DFT results

pectolite (NaCa2Si3O8(OH)), electrons as charge carriers by r2SCAN + SOC => highest power factor over relaxation time (300 K) 2.9 ×10¹⁰ W/(m K² s), highest power factor over relaxation time (600 K) 8.0 ×10¹⁰ W/(m K² s), highest power factor over relaxation time (900 K) 14 ×10¹⁰ W/(m K² s)
MgZnO2 (space group R-3m) by r²SCAN => electron Frohlich coupling 1.55, electron polaron binding 117 meV, electron polaron mass 0.40 m_e, hole Frohlich coupling 3.87, hole polaron binding 302 meV, hole polaron mass 6.0 m_e
La2CuFeO6 (space group R-3), T = 300 K by r2SCAN+U => lattice thermal conductivity within one 100 nm grain (a) 2.4 W/(m K), lattice thermal conductivity within one 100 nm grain (b) 2.4 W/(m K), lattice thermal conductivity within one 100 nm grain (c) 2.8 W/(m K)
TlTbS2 (space group R-3m) by r2SCAN + SOC => undoped conductivity over relaxation time (a, 900 K) 0.00016 ×10¹⁸ per Ω m s, undoped conductivity over relaxation time (c, 900 K) 0.00033 ×10¹⁸ per Ω m s
α-NaOH (space group Cmcm), holes in the valence band by r2SCAN + SOC => Seebeck coefficient at 300 K (doping 1e+18 per cm³) 729 μV/K, Seebeck coefficient at 300 K (doping 1e+19 per cm³) 531 μV/K, Seebeck coefficient at 300 K (doping 1e+20 per cm³) 336 μV/K, Seebeck coefficient at 300 K (doping 1e+21 per cm³) 165 μV/K
AgMgGaTe3 (space group Cm) by r2SCAN+rVV10 => mean on site force constant (Ag) 53 N/m, mean on site force constant (Mg) 83 N/m, mean on site force constant (Ga) 119 N/m, mean on site force constant (Te) 110 N/m
RbCu2TaTe4 (space group Ama2) by r2SCAN + SOC (remark: The undoped crystal's own electrons and holes change the coefficient by 10 μV/K or more up to 10¹⁸ per cm³ at 900 K, and the second set's often at heavier doping and lower temperature too. Those values hang on the gap, and on giving electrons and holes the same relaxation time. r2SCAN usually makes a gap too narrow. HSE06 gives these bands a gap of 1.70 eV) => undoped Seebeck coefficient (900 K) 368 μV/K
Li2ZnSnS4 (space group Pc) by r²SCAN (remark: signs depend on the cell's orientation) => ions' part of the Pockels coefficient (r11) -0.19 pm/V, ions' part of the Pockels coefficient (r21) -0.04 pm/V, ions' part of the Pockels coefficient (r62) 0.01 pm/V, ions' part of the Pockels coefficient (r31) -0.08 pm/V, ions' part of the Pockels coefficient (r53) -0.07 pm/V, ions' part of the Pockels coefficient (r42) 0.12 pm/V
AgCrS2 (space group R3m) by r2SCAN and PBEsol+U => largest longitudinal e 0.46 C/m², largest longitudinal d 6.2 pC/N, largest shear d 12.4 pC/N, size of hydrostatic d 1.2 pC/N, largest longitudinal g 35.2 mV m/N, largest thickness coupling k2 0.9 %
Li2W2O7 (space group P-1), at 600 K by r²SCAN => cubic forces at classical thermal displacements percent of harmonic 21, four phonon percent of heat carrying phonons scattering 15, tunnelling percent of conductivity 25
MnRe2O8 (space group C2/m) by r2SCAN+U+rVV10 => vibrational free energy (50 K) 72 meV/atom, vibrational free energy (100 K) 69 meV/atom, vibrational free energy (200 K) 55 meV/atom, vibrational free energy (298 K) 34 meV/atom, vibrational free energy (600 K) -66 meV/atom, vibrational free energy (1000 K) -252 meV/atom
Ba3(BO3)P (space group P63/mmc), at 300 K by r²SCAN => lattice thermal conductivity (a) 1.9 W/(m K), lattice thermal conductivity (b) 1.9 W/(m K), lattice thermal conductivity (c) 1.5 W/(m K)